DFT results

[DFT (r2SCAN)] Ni3PdSi4 (space group P2_1/m), neutral palladium vacancy defect, under palladium-rich conditions (remark: ends as Ni on Pd's site beside a vacancy of Ni): change in total magnetic moment = 0.0 μB
[r2SCAN+rVV10] ZnSnP2 (101) [I-42d] deposited on CuInS2 (101) [I-42d], coincidence cell 2 (remark: this method missed its lab check): VBO (ZnSnP2 − CuInS2) = 0.08 eV
[DFT (r2SCAN)] CaIr4Ga6 (space group I-42m), Mössbauer signal from 193Ir nuclei: quadrupole splitting ΔEQ of Ir = 3.83 mm/s, Vzz at the Ir nucleus = 24.8 ×10²¹ V/m², iridium electric field gradient (EFG) asymmetry parameter = 0.11
[r2SCAN with HSE06 band edges] ordered Hf0.5Zr0.5O2 (space group P2_1), aluminum-for-hafnium substitution, in the growth regime where the defect forms most readily (remark: further charges may be stable): defect formation energy ΔHD,q (q = +1, EF = EV) = 1.38 eV, defect formation energy ΔHD,q (q = 0, EF = EV) = 2.65 eV, defect formation energy ΔHD,q (q = -1, EF = EV) = 3.75 eV
[r2SCAN+rVV10 with HSE06 band edges] BiBrTe on MoS2: CBO (BiBrTe − MoS2) = -0.493 eV
[r2SCAN with HSE06 band edges] tribasic barium phosphate (Ba3(PO4)2) (space group R-3m), chlorine-for-oxygen substitution, Wyckoff position 6c at (0, 0, 0.33), growth conditions giving the defect its lowest formation energy (remark: further charges may be stable): defect formation energy ΔHD,q (q = +1, EF = EV) = -1.10 eV
[DFT (r2SCAN)] ZnPt2AuO6 (space group Cmmm): abs(CQ) for Au = 442 MHz, highest-frequency Au NQR line = 223 MHz
[r2SCAN+rVV10] Rb3AuBrCl (space group P2_1/m): Vzz at the Au nucleus = 2.69 ×10²¹ V/m², gold electric field gradient (EFG) asymmetry parameter = 0.34, abs(CQ) for Au = 35.6 MHz, highest-frequency Au NQR line = 18.1 MHz
[r2SCAN + SOC] K3Sc2CrSe6 (space group C2/m): chromium orbital moment m_orb for S ∥ a = 0.002 μB, Cr orbital magnetic moment (spin quantization axis along b) = 0.002 μB
[DFT (r2SCAN)] HfNb2Au6 (space group R-3m), Mössbauer signal from 197Au nuclei: quadrupole splitting ΔEQ of Au = 1.86 mm/s, Vzz at the Au nucleus = 17.4 ×10²¹ V/m², gold electric field gradient (EFG) asymmetry parameter = 0.27
[r2SCAN + SOC] Sc2Fe2Co15 (space group R-3m): magnetic anisotropy energy density = 1.03 MJ/m³, magnetic anisotropy ΔE = 0.087 meV per magnetic atom, anisotropy field = 1.7 T, κ (magnetic hardness) = 0.75, theoretical maximum energy product = 459 kJ/m³
[r2SCAN+rVV10 with HSE06 band edges] PbSe (111) [Fm-3m] deposited on CaMg2As2 (0001) [P-3m1] (remark: this method missed its lab check): VBO (PbSe − CaMg2As2) = -0.07 eV, CBO (PbSe − CaMg2As2) = -1.76 eV